Mg3NiC4(010) [Immm, No. 71], thickness t = 8.6 Å | PBE | ionization potential: 4.07 eV
Ge5Si(010) [Imm2, No. 44], d_slab = 6.1 Å, hydrogen termination | PBE | E_vac − E_CBM: 3.52 eV
TaV2NbO10 [Amm2] | PBE (remark: doubtful: the cell and its end members may not have kept one structure) | mixing energy relative to Ta3NbO10 and V3NbO10 in the Amm2 structure: 16.19 meV atom⁻¹
thenardite (Na2SO4) [Fddd], (010) surface, 11.9 Å film | HSE06@PBE | ionization potential: 7.85 eV
B2 IrAl | PBEsol | length of lattice vector a: 2.990 Å [experimental value: a = 2.983 Å (CsCl type)]
TiZn, slab cut parallel to the (110) plane, ca. 9 Å thick | PBEsol | calculated electronic band gap: 0.00 eV
BN, Ge replacing N in a sheet, 1 of 16 replaced | PBEsol | ionization potential: 5.25 eV
BaPt5 [P6/mmm], La substituting for Ba, under -1.5% of biaxial strain in the (0001) plane, 25% La | SCAN | density of states within about 0.4 eV of the Fermi energy: 0.582 states/eV per atom
ordered MoS0.25Se0.75Te [Pm, No. 6], neutral Se-site vacancy (site 1 of 3), relative to the pure elements, supercell of 24 atoms | MACE-MPA-0 (machine-learned potential) (remark: doubtful: it includes the strain energy of another functional's geometry) | E_form: 2.71 eV
Ge2SiN4(010) [P2_1/m, No. 11], thickness t = 4.6 Å | MACE-MPA-0 (machine-learned potential) | surface energy γ: 1.97 J m-2
MgCuAl2, slab cut parallel to the (001) plane, thickness ~7 Å, Tl replacing the outermost Al atoms | PBEsol | electron work function: 4.20 eV
IrCu(11-20) [P-6m2, No. 187], thickness t = 6.6 Å | WC | density of states within about 0.2 eV of the Fermi energy: 1.251 states/eV per atom